DFT results

| formula | space group | system | theory | remark | result |
|---|---|---|---|---|---|
| m-zirconium oxide | - | C_O-Ti_Zr, charge +2, on the O site with 3 Zr at 2.05 to 2.16 Å, atom: Ti with 6 O at 1.95 to 2.34 Å and 1 C at 1.98 Å, part of the defect | HSE06 ΔSCF on r²SCAN geometries | such values missed their lab check, which had only other elements | Ti 2p binding energy minus that of titanium substituting for zirconium in charge state 0 -1.53 eV |
| orthorhombic Hf0.5Zr0.5O2 between TiN(111) electrodes with 5.6 more O per nm² | - | Ti atom (bonded to 5 N at 2.04 to 2.15 Å and 1 O at 2.23 Å; bonded to the added O; 2.3 Å into the electrode from the electrode's outer plane that the polarization points towards) at O on N's site (3.5 Å into the electrode from the electrode's outer plane that the polarization points towards) in a stack | LAK ΔSCF on r²SCAN geometries | atoms' shifts narrowly missed their lab check; one small model of the interface; the oxide has a head-to-head domain wall | ΔBE (Ti 2p, same atom, with defect minus without) -0.08 eV |
| ordered Hf0.5Zr0.5O2 | #7 | Ti_Hf-H_i, polar orthorhombic phase, Hf and Zr in alternate (001) planes, charge +1, atom: Ti with 7 O at 1.97 to 2.23 Å and 1 H at 2.34 Å, part of the defect | PBEsol ΔSCF on r²SCAN geometries | such values missed their lab check, which had only other elements | Ti 2p binding energy minus that of titanium substituting for hafnium in charge state 0 0.33 eV |
| TiN(001)/a-Al2O3/TiN(001) MIM structure | - | Ti atom (bonded to 5 N at 2.02 to 2.21 Å; 2.2 Å from the defect's centre; in the electrode's outer plane) at an O vacancy (2.2 Å into the amorphous Al2O3 from the electrode's outer plane) in a stack | PBEsol ΔSCF on r²SCAN geometries | atoms' shifts narrowly missed their lab check; one small model of the interface; the stack has a lower, rebuilt form | ΔBE (Ti 2p, same atom, with defect minus without) -0.07 eV; Ti 2p chemical shift due to initial-state effects, relative to the same atom in the defect-free system -0.07 eV; final-state term of ΔEB(Ti 2p) relative to the same atom in the defect-free model 0.00 eV |
| sandwich of non-crystalline SiO2 between TiN(001) slabs (oxygen content raised by 1.7 atoms per nm²) | - | Ti atom (bonded to 5 N at 2.11 to 2.16 Å and 1 Si at 2.78 Å; 1.9 Å from the defect's centre; in the electrode's outer plane) at an O vacancy (1.9 Å into the amorphous SiO2 from the electrode's outer plane) in a stack | LAK ΔSCF on r²SCAN geometries | atoms' shifts narrowly missed their lab check; one small model of the interface | ΔBE (Ti 2p, same atom, with defect minus without) -0.42 eV |
| bixbyite In2O3 | Ia-3 | Ti on In's site next to interstitial O, charge +1, on the In site with 6 O at 2.13 to 2.23 Å, atom: Ti with 7 O at 1.97 to 2.15 Å, part of the defect | r²SCAN ΔSCF | such values missed their lab check, which had only other elements | Ti 2p binding energy minus that of titanium substituting for indium in charge state +1 -0.07 eV; initial-state Ti 2p binding-energy shift with respect to the Ti_In defect with charge +1 -0.04 eV; final-state relaxation contribution to the Ti 2p BE shift (reference: Ti on the In sublattice at charge +1) -0.03 eV |
| 4H-SiC | P63mc | Ga on Si's site next to Ti on Si's site, 4H polytype, charge -1, on the Si site with 4 C at 1.89 to 1.90 Å and the Si site with 4 C at 1.88 to 1.89 Å, atom: Ti with 4 C at 1.97 to 2.02 Å, part of the defect | PBEsol ΔSCF on r²SCAN geometries | such values missed their lab check, which had only other elements | Ti 2p binding energy minus that of titanium substituting for silicon in charge state 0 -0.54 eV |
| MIM capacitor with TiN(001) electrodes, amorphous HfO2 and amorphous SiO2 dielectrics and 1.7 added O per nm² | - | Ti atom (bonded to 6 N at 1.72 to 2.54 Å; bonded to the added N; 0.4 Å outside the electrode's outer plane against the amorphous SiO2) at N on O's site (2.1 Å into the amorphous SiO2 from the electrode's outer plane) in a stack | LAK ΔSCF on r²SCAN geometries | atoms' shifts narrowly missed their lab check; one small model of the interface; the stack has a lower, rebuilt form | ΔBE (Ti 2p, same atom, with defect minus without) -0.74 eV |
| rutile titania | - | Re_Ti, charge +3, atom: Ti with 6 O at 1.88 to 2.10 Å, 3.7 Å from the defect | HSE06 ΔSCF on r²SCAN geometries | such values missed their lab check, which had only other elements | ΔBE(Ti 2p) vs. defect-free bulk -0.08 eV |
| Ti3AlC(001)/a-HfO2/Ti3AlC(001) MIM structure | - | Ti atom (bonded to 1 C at 2.15 Å, 2 O at 2.22 to 2.28 Å and 2 Al at 2.93 to 3.14 Å; bonded to the added O; in the electrode's outer plane) at interstitial O (1.2 Å outside the electrode's outer plane) in a stack | LAK ΔSCF on r²SCAN geometries | atoms' shifts narrowly missed their lab check; one small model of the interface; includes a wider rearrangement of the stack; the stack's own moments are left out | ΔBE (Ti 2p, same atom, with defect minus without) 0.31 eV |
| amorphous Ta2O5 between TiN(001) electrodes with 5.2 more O per nm² | - | Ti atom (bonded to 3 O at 1.82 to 2.17 Å and 2 N at 2.09 to 2.21 Å; bonded to the added O; 1.0 Å outside the electrode's outer plane) at interstitial O (1.8 Å into the amorphous Ta2O5 from the electrode's outer plane) in a stack | r²SCAN ΔSCF | atoms' shifts narrowly missed their lab check; one small model of the interface; includes a wider rearrangement of the stack | ΔBE (Ti 2p, same atom, with defect minus without) 0.29 eV |